Simulation summary

crystal, system, functional, remark, transition level above valence band of In0.5Ga0.5As (+1/-3) [eV]
Ga vacancy near the Al2O3/In0.5Ga0.5As(110) interface, "5.0 Å into the In0.5Ga0.5As from interface 1, the upper (110) face of In0.5Ga0.5As against Al2O3, at a site bonded to 4 As", r²SCAN, one site in one model; one charge is only metastable; includes a wider rearrangement of the stack; the defect moves or rebonds away from this site; not converged with the cell's size; the same calculation in HSE06 missed its lab check, 0.22